Formula	Space group	Theory	Remark	Result	expt.
CuSnF6	P-1	Boltzmann equation in the hybrid HSE06	without scattering by spins	max/min LTC anisotropy at 300 K (DFT-HSE06 + BTE) 2.07; lowest directional lattice thermal conductivity at 300 K from the Boltzmann transport equation with HSE06 1.88 W/mK; average lattice thermal conductivity at 300 K (HSE06) 2.96 W/mK	-
Sr9Sn3N2	P-3m1	Boltzmann equation in the hybrid HSE06	without scattering by electrons or spins, k-mesh untested; metallic, and in good metals electrons carry most of the heat; the lattice part leaves out scattering by electrons, so may be too high	max/min LTC anisotropy at 300 K (DFT-HSE06 + BTE) 1.17; smallest eigenvalue of the HSE06 κl tensor at 300 K 1.08 W/mK; direction-averaged lattice thermal conductivity κ_lat at 300 K from the HSE06 phonon BTE 1.20 W/mK	-
Mg3HgTe4	P-43m	Boltzmann equation in the hybrid HSE06	-	max/min LTC anisotropy at 300 K (DFT-HSE06 + BTE) 1.00; lowest directional lattice thermal conductivity at 300 K from the Boltzmann transport equation with HSE06 3.01 W/mK; mean phonon Γ/ω (HSE06, 300 K) 1.6 %; direction-averaged lattice thermal conductivity κ_lat at 300 K from the HSE06 phonon BTE 3.01 W/mK	-
Cs4IrO4	C2/m	Boltzmann equation in the hybrid HSE06	without scattering by spins	max/min LTC anisotropy at 300 K (DFT-HSE06 + BTE) 1.99; lowest directional lattice thermal conductivity at 300 K from the Boltzmann transport equation with HSE06 0.48 W/mK; average lattice thermal conductivity at 300 K (HSE06) 0.78 W/mK	-
CdTe	P63mc	Boltzmann equation in the hybrid HSE06	-	max/min LTC anisotropy at 300 K (DFT-HSE06 + BTE) 1.12; lowest directional lattice thermal conductivity at 300 K from the Boltzmann transport equation with HSE06 4.67 W/mK; mean phonon Γ/ω (HSE06, 300 K) 2.3 %; direction-averaged lattice thermal conductivity κ_lat at 300 K from the HSE06 phonon BTE 5.03 W/mK	CdTe (zincblende, F-43m): thermal conductivity = 0.06 W/(cm K)
La3MoO6	R-3	Boltzmann equation in the hybrid HSE06	without scattering by spins	max/min LTC anisotropy at 300 K (DFT-HSE06 + BTE) 1.48; lowest directional lattice thermal conductivity at 300 K from the Boltzmann transport equation with HSE06 4.94 W/mK; direction-averaged lattice thermal conductivity κ_lat at 300 K from the HSE06 phonon BTE 6.52 W/mK	-
Mg6MnO8	Fm-3m	Boltzmann equation in the hybrid HSE06	without scattering by spins	max/min LTC anisotropy at 300 K (DFT-HSE06 + BTE) 1.00; lowest directional lattice thermal conductivity at 300 K from the Boltzmann transport equation with HSE06 15.51 W/mK; average lattice thermal conductivity at 300 K (HSE06) 15.51 W/mK	-
schafarzikite-type NiSb2O4	-	Boltzmann equation in the hybrid HSE06	without scattering by spins	max/min LTC anisotropy at 300 K (DFT-HSE06 + BTE) 1.59; lowest directional lattice thermal conductivity at 300 K from the Boltzmann transport equation with HSE06 2.59 W/mK; average lattice thermal conductivity at 300 K (HSE06) 3.1 W/mK	-
Mn(SeO3)2	P21/c	Boltzmann equation in the hybrid HSE06	without scattering by spins	max/min LTC anisotropy at 300 K (DFT-HSE06 + BTE) 2.44; lowest directional lattice thermal conductivity at 300 K from the Boltzmann transport equation with HSE06 6.58 W/mK; average lattice thermal conductivity at 300 K (HSE06) 11.0 W/mK	-
sigma-Ni2P2O7	P21/c	Boltzmann equation in the hybrid HSE06	without scattering by spins	max/min LTC anisotropy at 300 K (DFT-HSE06 + BTE) 1.33; smallest eigenvalue of the HSE06 κl tensor at 300 K 2.29 W/mK; direction-averaged lattice thermal conductivity κ_lat at 300 K from the HSE06 phonon BTE 2.64 W/mK	-
m = 4 monophosphate tungsten bronze W2O4(PO4)	-	Boltzmann equation in the hybrid HSE06	without scattering by electrons; metallic, and in good metals electrons carry most of the heat; the lattice part leaves out scattering by electrons, so may be too high	max/min LTC anisotropy at 300 K (DFT-HSE06 + BTE) 1.62; lowest directional lattice thermal conductivity at 300 K from the Boltzmann transport equation with HSE06 2.93 W/mK; average lattice thermal conductivity at 300 K (HSE06) 3.67 W/mK	-
CuV2O6	P-1	Boltzmann equation in the hybrid HSE06	without scattering by spins	max/min LTC anisotropy at 300 K (DFT-HSE06 + BTE) 2.76; lowest directional lattice thermal conductivity at 300 K from the Boltzmann transport equation with HSE06 2.36 W/mK; average lattice thermal conductivity at 300 K (HSE06) 4.5 W/mK	-
FeO	C2/c	Boltzmann equation in the hybrid HSE06	without scattering by spins	max/min LTC anisotropy at 300 K (DFT-HSE06 + BTE) 1.54; lowest directional lattice thermal conductivity at 300 K from the Boltzmann transport equation with HSE06 6.09 W/mK; average lattice thermal conductivity at 300 K (HSE06) 8.15 W/mK	FeO (wustite, Fm-3m): thermal conductivity = 10 W/(m K) (296 K)
Ca6TeS5	C2/m	Boltzmann equation in the hybrid HSE06	-	max/min LTC anisotropy at 300 K (DFT-HSE06 + BTE) 1.16; lowest directional lattice thermal conductivity at 300 K from the Boltzmann transport equation with HSE06 4.38 W/mK; mean frequency-normalised phonon linewidth at 300 K from HSE06 Boltzmann transport 1.24 %; average lattice thermal conductivity at 300 K (HSE06) 4.62 W/mK	-
Cu2HgGeTe3S	Cm	Boltzmann equation in the hybrid HSE06	k-mesh untested	max/min LTC anisotropy at 300 K (DFT-HSE06 + BTE) 1.16; lowest directional lattice thermal conductivity at 300 K from the Boltzmann transport equation with HSE06 1.32 W/mK; direction-averaged lattice thermal conductivity κ_lat at 300 K from the HSE06 phonon BTE 1.42 W/mK	-
Gd2ICl5	Pm	Boltzmann equation in the hybrid HSE06+D3	without scattering by spins	max/min LTC anisotropy at 300 K (DFT-HSE06 + BTE) 2.89; lowest directional lattice thermal conductivity at 300 K from the Boltzmann transport equation with HSE06 0.72 W/mK; average lattice thermal conductivity at 300 K (HSE06) 1.28 W/mK	-
Cu3Mg(OH)6Cl2	P-3m1	Boltzmann equation in the hybrid HSE06+D3	without scattering by spins	max/min LTC anisotropy at 300 K (DFT-HSE06 + BTE) 2.68; lowest directional lattice thermal conductivity at 300 K from the Boltzmann transport equation with HSE06 2.25 W/mK; average lattice thermal conductivity at 300 K (HSE06) 4.8 W/mK	-
α-FeSO4	Cmcm	Boltzmann equation in the hybrid HSE06	without scattering by spins	max/min LTC anisotropy at 300 K (DFT-HSE06 + BTE) 1.53; lowest directional lattice thermal conductivity at 300 K from the Boltzmann transport equation with HSE06 3.06 W/mK; direction-averaged lattice thermal conductivity κ_lat at 300 K from the HSE06 phonon BTE 3.81 W/mK	-
monoclinic NaNiO2	-	Boltzmann equation in the hybrid HSE06	without scattering by spins	max/min LTC anisotropy at 300 K (DFT-HSE06 + BTE) 4.41; lowest directional lattice thermal conductivity at 300 K from the Boltzmann transport equation with HSE06 7.56 W/mK; average lattice thermal conductivity at 300 K (HSE06) 17.53 W/mK	-
CuSc5Se4	I4/m	Boltzmann equation in the hybrid HSE06	without scattering by electrons; metallic, and in good metals electrons carry most of the heat; the lattice part leaves out scattering by electrons, so may be too high	max/min LTC anisotropy at 300 K (DFT-HSE06 + BTE) 1.33; lowest directional lattice thermal conductivity at 300 K from the Boltzmann transport equation with HSE06 13.29 W/mK; direction-averaged lattice thermal conductivity κ_lat at 300 K from the HSE06 phonon BTE 14.76 W/mK; directionally averaged HSE06 κL at 300 K with 20 nm grains 6.55 W/mK	-
Ca2In2S5	P-3m1	Boltzmann equation in the hybrid HSE06+D3	-	max/min LTC anisotropy at 300 K (DFT-HSE06 + BTE) 5.10; relative weight of the Wigner coherence term in κ_lat at 300 K (BTE with the HSE06 hybrid functional) 1.90 %; mean frequency-normalised phonon linewidth at 300 K from HSE06 Boltzmann transport 1.17 %; lowest directional lattice thermal conductivity at 300 K from the Boltzmann transport equation with HSE06 2.18 W/mK; average lattice thermal conductivity at 300 K (HSE06) 8.12 W/mK	-
SbSe2	C2/m	Boltzmann equation in the hybrid HSE06+D3	relaxed again to a c axis 7% shorter than its try's	max/min LTC anisotropy at 300 K (DFT-HSE06 + BTE) 4.77; relative weight of the Wigner coherence term in κ_lat at 300 K (BTE with the HSE06 hybrid functional) 17.00 %; mean frequency-normalised phonon linewidth at 300 K from HSE06 Boltzmann transport 5.40 %; lowest directional lattice thermal conductivity at 300 K from the Boltzmann transport equation with HSE06 0.50 W/mK; average lattice thermal conductivity at 300 K (HSE06) 1.35 W/mK	-
LaGdO2	R-3m	Boltzmann equation in the hybrid HSE06	without scattering by electrons or spins, k-mesh untested; metallic, and in good metals electrons carry most of the heat; the lattice part leaves out scattering by electrons, so may be too high	max/min LTC anisotropy at 300 K (DFT-HSE06 + BTE) 1.66; lowest directional lattice thermal conductivity at 300 K from the Boltzmann transport equation with HSE06 17.93 W/mK; average lattice thermal conductivity at 300 K (HSE06) 25.83 W/mK	-
MgV2O5	Cmcm	Boltzmann equation in the hybrid HSE06	without scattering by spins	max/min LTC anisotropy at 300 K (DFT-HSE06 + BTE) 1.65; lowest directional lattice thermal conductivity at 300 K from the Boltzmann transport equation with HSE06 5.19 W/mK; average lattice thermal conductivity at 300 K (HSE06) 6.74 W/mK	-